Calculated properties

Task: estimate the PET-OMAD-S (machine-learned potential) result for Zn4AsPN6 [Cm].
Answer: polycrystalline shear modulus in the Voigt-Reuss-Hill approximation 86.53 GPa, modulus of elasticity (Hill average) 222.3 GPa, highest zone-center phonon frequency of the computed cell 934.9 cm^-1, mixing energy relative to Zn2PN3 and Zn2AsN3 in the Cmc21 structure 5.524 meV atom⁻¹, Hill-averaged Poisson ratio 0.284 and longitudinal sound velocity vl (polycrystalline) 7.107 km s⁻¹

Task: estimate the MACE-MPA-0 (machine-learned potential) result for SnCuPdZn [I-4m2].
Answer: polycrystalline shear modulus in the Voigt-Reuss-Hill approximation 22.64 GPa, modulus of elasticity (Hill average) 63.33 GPa, elastic stiffness constant C11 127.6 GPa, elastic stiffness constant C12 108.0 GPa, elastic stiffness constant C13 80.83 GPa and elastic stiffness constant C33 143.2 GPa

Q: What does PET-OMat-S (machine-learned potential) give for SnAu4Sb [P4/mmm]?
A: The polycrystalline shear modulus in the Voigt-Reuss-Hill approximation is 12.88 GPa, the modulus of elasticity (Hill average) is 36.91 GPa, the elastic stiffness constant C11 is 95.88 GPa, the elastic stiffness constant C12 is 78.41 GPa, the elastic stiffness constant C13 is 85.44 GPa and the elastic stiffness constant C33 is 182.6 GPa.

Q: What does PET-OMAD-S (machine-learned potential) give for Pb2MgS2Se [I4/mmm]?
A: The polycrystalline shear modulus in the Voigt-Reuss-Hill approximation is 16.71 GPa, the modulus of elasticity (Hill average) is 45.27 GPa, the elastic stiffness constant C11 is 87.21 GPa, the elastic stiffness constant C12 is 51.72 GPa, the elastic stiffness constant C13 is 19.89 GPa and the elastic stiffness constant C33 is 110.2 GPa.

Q: What does PET-OMat-S (machine-learned potential) give for AgCa2NaBr6 [R3]?
A: The polycrystalline shear modulus in the Voigt-Reuss-Hill approximation is 7.93 GPa, the modulus of elasticity (Hill average) is 21.45 GPa, the elastic stiffness constant C11 is 33.95 GPa, the elastic stiffness constant C12 is 18.67 GPa, the elastic stiffness constant C13 is 19.42 GPa and the elastic stiffness constant C33 is 34.56 GPa.

Task: estimate the PET-OMat-S (machine-learned potential) result for CuSbTe [C2/c].
Answer: polycrystalline shear modulus in the Voigt-Reuss-Hill approximation 18.44 GPa, modulus of elasticity (Hill average) 46.12 GPa, Hill-averaged Poisson ratio 0.251, longitudinal sound velocity vl (polycrystalline) 2.842 km s⁻¹, transverse sound velocity vt of the polycrystalline aggregate 1.639 km s⁻¹ and Debye temperature derived from elastic moduli 184.7 K

Q: What does PET-OMAD-S (machine-learned potential) give for dhcp palladium?
A: The polycrystalline shear modulus in the Voigt-Reuss-Hill approximation is 31.94 GPa, the modulus of elasticity (Hill average) is 90.94 GPa, the energy relative to the face-centred cubic (fcc) structure is 14.20 meV atom⁻¹, the Hill-averaged Poisson ratio is 0.424, the longitudinal sound velocity vl (polycrystalline) is 4.457 km s⁻¹ and the transverse sound velocity vt of the polycrystalline aggregate is 1.623 km s⁻¹.
Experimentally, Pd (Fm-3m) has a shear modulus of 43 GPa (polycrystal, coarse-grained, fully dense). Experimentally, Pd (cubic, Fm-3m) has a transverse speed of sound of 2.005 km/s (0 K). Experimentally, Pd (fcc, Fm-3m) has a Young's modulus of 117 GPa, a Poisson's ratio of 0.39 and a longitudinal speed of sound of 4540 m/s, or 4.54 km/s (293 K).

Task: estimate the SevenNet-l3i5 (machine-learned potential) result for Al2GaAgIr2Ti3 [Amm2].
Answer: polycrystalline shear modulus in the Voigt-Reuss-Hill approximation 34.21 GPa, modulus of elasticity (Hill average) 94.24 GPa, Hill-averaged Poisson ratio 0.377, longitudinal sound velocity vl (polycrystalline) 4.430 km s⁻¹, transverse sound velocity vt of the polycrystalline aggregate 1.966 km s⁻¹ and Debye temperature derived from elastic moduli 263.0 K

Task: estimate the DFT (PBEsol) result for ordered Na0.5Li0.5CaSb0.5P0.5 [Pm].
Answer: polycrystalline shear modulus in the Voigt-Reuss-Hill approximation 15.14 GPa, modulus of elasticity (Hill average) 39.66 GPa, highest zone-center phonon frequency of the computed cell 341.1 cm^-1, Hill-averaged Poisson ratio 0.310, longitudinal sound velocity vl (polycrystalline) 4.518 km s⁻¹ and transverse sound velocity vt of the polycrystalline aggregate 2.373 km s⁻¹

Task: estimate the PET-OMAD-S (machine-learned potential) result for Sc2PBi [P63/mmc].
Answer: polycrystalline shear modulus in the Voigt-Reuss-Hill approximation 37.44 GPa, modulus of elasticity (Hill average) 96.92 GPa, elastic stiffness constant C11 105.0 GPa, elastic stiffness constant C12 52.98 GPa, elastic stiffness constant C13 66.42 GPa and elastic stiffness constant C33 137.4 GPa

Q: What does PET-OMat-S (machine-learned potential) give for Cu7Ge [Fm-3m]?
A: The polycrystalline shear modulus in the Voigt-Reuss-Hill approximation is 41.07 GPa, the modulus of elasticity (Hill average) is 111.0 GPa, the elastic stiffness constant C11 is 153.4 GPa, the elastic stiffness constant C12 is 109.1 GPa, the elastic stiffness constant C44 is 62.07 GPa and the Hill-averaged Poisson ratio is 0.351.

Task: estimate the PET-OMat-S (machine-learned potential) result for ordered BeGeP1.5Sb0.5 [C2].
Answer: polycrystalline shear modulus in the Voigt-Reuss-Hill approximation 52.09 GPa, modulus of elasticity (Hill average) 125.4 GPa, Hill-averaged Poisson ratio 0.204, longitudinal sound velocity vl (polycrystalline) 5.911 km s⁻¹, transverse sound velocity vt of the polycrystalline aggregate 3.605 km s⁻¹ and Debye temperature derived from elastic moduli 439.8 K